First-principles data

| compound | space group | system | theory | remark | work function Φ [eV] |
|---|---|---|---|---|---|
| WSi | - | thin film exposing the (101) face, ~11 Å thick | r²SCAN | - | 4.8 |
| MnPtCuAl | - | thin film exposing the (110) face, ~11 Å thick, outermost Al replaced by Cd | r²SCAN | - | 4.5 |
| Co2Ni2GeSi3 | Fmm2 | (110) slab, 11.0 Å thick layer | LDA | doubtful | 5.0 |
| Ti2Rh6B | Fm-3m | (111) slab, 18.0 Å thick layer | r²SCAN | - | 5.2 |
| Nd2Cu2Cd | Cmmm | (110) slab, 4.0 Å thick layer | PBEsol+SOC | - | 2.6 |
| Zr4NbC4 | - | thin film exposing the (001) face, slab thickness of about 9 Å, indexed in the ordered cell, C atoms nearest the surface replaced with Ge | optB88-vdW | - | 4.7 |
| Y2ZnGa3 | P3m1 | (11-20) surface, 8.7 Å film | HSE | - | 4.1 |
| WPd2Ag | P4/mmm | (110) slab, 5.9 Å thick layer | HSE12s | - | 4.5 |